Computed values

formula; symmetry; system; functional; remark; result
Zr3Ti3Ge2Si; P-62m; (10-10) surface, 18.2 Å film; DFT-PBEsol; -; surface energy σ 2.34 J m-2
Sr2MgAu4Ge3; P-4m2, #115; neutral oxygen interstitial, relative to the pure elements, supercell of 30 atoms; DFT-PBEsol; -; ΔEf -2.70 eV
(100) CaPt2Ga2 surface; I4/mmm, #139; film 8.2 angstroms in thickness; r2SCAN+rVV10; -; surface energy σ 1.30 J m-2
CaVB4; P6/mmm, #191; niobium dopant on a vanadium site, on 1 of 4 sublattice sites; optB88-vdW; doubtful: it includes the strain energy of another functional's geometry; energy of substitution -0.04 eV